When the reaction Si-O + HBr → Si-Br + H-O of one molecule with one Si-O bond in amorphous SiO2 of ordinary density, built by bond switching (at one 1.6 Å bond picked as typical, with the attacked Si bonded to 4 O, and the leaving O to 2 Si at an angle of 147° to the bond) is calculated with PBE0-D3(BJ) on r²SCAN+rVV10 geometries (remark: not checked against measurements; the glass is a bond-switching model), the initial-state energy (molecule next to the bond) referenced to the free gas and the bare glass is -0.01 eV.
When the reaction Si-O + H2 → Si-H + H-O of one molecule with one Si-O bond in MgSiO3 in the amorphous state (for cleavage of one typical Si–O bond of length 1.63 Å, Si center bound to 4 O, departing O bound to 1 Si and 2 Mg, angles at O of 117° and 125° to the bond) is calculated with r²SCAN on r²SCAN+rVV10 geometries (remark: not checked against measurements; a learned potential made the glass; the search is unsure in glasses with a metal), the initial-state energy (molecule next to the bond) referenced to the free gas and the bare glass is 0.48 eV.
We ran r²SCAN+rVV10 on the reaction Zn-O + NH3 → Zn-NH2 + H-O of one molecule with one Zn-O bond in ZnSnO3 in the amorphous state (at one representative 2.09 Å Zn–O bond, attacked Zn coordinated by 4 O, leaving O by 2 Sn and 1 Zn at 95° and 140° to that bond) (remark: not checked against measurements; a learned potential made the glass; other bonds change too; the search is unsure in glasses with a metal) and found that its initial-state energy (molecule next to the bond) referenced to the free gas and the bare glass is 1.27 eV.
We ran r²SCAN+rVV10 on the reaction S-S + H2O → S-OH + H-S of one molecule with one S-S bond in amorphous GeS2 (at one 2.05 Å bond picked for a low product, with the attacked S bonded to 2 S, and the leaving S to 1 S and 1 Ge at an angle of 98° to the bond) (remark: not checked against measurements; a learned potential made the glass) and found that its initial-state energy (molecule next to the bond) referenced to the free gas and the bare glass is -0.41 eV.
We ran rev-vdW-DF2 on r²SCAN+rVV10 geometries on the reaction Se-Se + H2O → Se-OH + H-Se of one molecule with one Se-Se bond in As2Se3 in the amorphous state (one 2.36 Å target bond screened for a low TS, attacked Se coordinated by 1 Se and 1 As, leaving Se coordinated by 1 Se and 1 As at 99° to the bond) (remark: not checked against measurements; a learned potential made the glass) and found that its initial-state energy (molecule next to the bond) referenced to the free gas and the bare glass is -0.17 eV.
When the reaction Si-OH + HBr → Si-Br + H2O of one molecule with one Si-OH bond in SiO2 glass with six Si atoms per OH group (represented by Si36O75H6) (local environment of one typical 1.61 Å bond: 4 O around the attacked Si, 1 H and 1 Si on the leaving O, whose remaining bond makes 121° with that bond) is calculated with PBE0-D3(BJ) on r²SCAN+rVV10 geometries (remark: not checked against measurements; the glass is a bond-switching model; includes a lasting rearrangement of the glass), the initial-state energy (molecule next to the bond) referenced to the free gas and the bare glass is -0.44 eV.
We ran r²SCAN on r²SCAN+rVV10 geometries on the reaction Si-Si + HBr → Si-Br + H-Si of one molecule with one Si-Si bond in non-crystalline SiOₓ of composition x = 1.75 (Si40O70 cell) (one scissile bond of 2.37 Å chosen for a low-energy transition state, 3 O and 1 Si around the attacked Si, 3 O and 1 Si around the leaving Si at 107°, 110° and 112° to the scissile bond) (remark: not checked against measurements; the glass is a bond-switching model) and found that its initial-state energy (molecule next to the bond) referenced to the free gas and the bare glass is 0.16 eV.
We ran r²SCAN on r²SCAN+rVV10 geometries on the reaction Nb-O + H2 → Nb-H + H-O of one molecule with one Nb-O bond in Nb2O5 in the amorphous state (scission of a representative 1.89 Å bond, with 7 O around the attacked niobium and 2 Nb subtending 139° at the leaving oxygen) (remark: not checked against measurements; a learned potential made the glass; the search is unsure in glasses with a metal) and found that its initial-state energy (molecule next to the bond) referenced to the free gas and the bare glass is 0.16 eV.